DFT results

r2SCAN+U predicts that Cs2CoPu3O12 (P-1) has a formation energy per atom of -2.25 eV per atom.
vdW-DF-cx gives pyrochlore Cd2Re2O7 a magnetic moment per atom of 0.00 μ_B/atom.
r2SCAN+rVV10 shifted to the HSE06 gap predicts that C20H18N4 (P-1) has an Abbe no. of 7.1.
r2SCAN+rVV10 with HSE06 band edges predicts that the trigonal Mg4Ta2O9(0001)/rhombohedral Bi2GeTe4(0001) heterojunction (remark: this method missed its lab check) has a conduction band discontinuity ΔEc (positive if higher in the film) of 5.01 eV.
r2SCAN predicts that Fe2Pd7Pt2 (P-1) has a principal component of the electric field gradient at the platinum site of 4.60 ×10²¹ V/m² and an electric field gradient asymmetry η at the platinum nucleus of 0.60.
r2SCAN predicts that ZrTiMn (Imma) has a Curie temperature (Tc) of 426 K, a mean-field transition temperature TMF of 501 K, a Curie-Weiss temperature θCW of 501 K and a bandwidth of spin-wave excitations of 157 meV.
r2SCAN gives Sc5ZrC4 (C2/m) a product of resistivity and electron mean free path along the least favourable axis of 126 ×10⁻¹⁶ Ω m².
r2SCAN+SOC gives CB electrons in TlHgAsS3 (Cmce) a Seebeck coefficient (1e+21 cm⁻³ doping, 300 K) of -59 μV K⁻¹.